Computed values

Cs3SF (space group Pm-3m) by DFT (LDA) → average electron effective mass 0.25 m₀
Ag₃Co (space group Pm3̄m) by DFT-PBEsol (remark: doubtful) → average Fermi velocity 1.888 10⁵ m/s, spin polarisation in the vicinity of the Fermi level -77.51 %